Calculated properties

| Crystal | Case | Theory | Remark | Result |
|---|---|---|---|---|
| reaction IrCp(CO)2* → Ir(CO)2* + (Cp)* on Ir(111) precovered with 1.2 (Cp) per nm² | in-plane cell area 1.61 nm² | rev-vdW-DF2 | this method missed its lab check on clean surfaces' barriers | energy of the transition state relative to the gas-phase reactant -2.83 eV; energy of the transition state less that on the clean surface, both relative to the gas 0.32 eV |
| reaction Si2Cl6* → 2 SiCl3* on Si-terminated tetragonal MoSi2(112) precovered with 3.0 (Cp) per nm² | in-plane cell area 1.65 nm² | RPBE//rev-vdW-DF2 | the surface itself rearranges; the layer rearranges into a higher form than its reference, and a lower one may exist; the search may have missed a lower arrangement of the layer; DFT didn't follow the whole path; further bonds break past the saddle | energy of the transition state relative to the gas-phase reactant 4.01 eV |
| HCOOH(ads) → COOH(ads) + H(ads) on Ru(0001) with 0.6 nm⁻² of preadsorbed para-cymene | 1.59 nm² cell, cymene: p-cymene | r²SCAN+rVV10//rev-vdW-DF2 | the same calculation in rev-vdW-DF2 missed its lab check on clean surfaces' barriers; any barrier to entering the layer is left out | energy of the transition state relative to the gas-phase reactant -0.84 eV |
| reaction Al(EtCp)Cl2* → AlCl2* + (EtCp)* on Al/Ru-terminated RuAl(110) | - | rev-vdW-DF2 | this method missed its lab check | energy of the transition state relative to the gas-phase reactant -3.07 eV |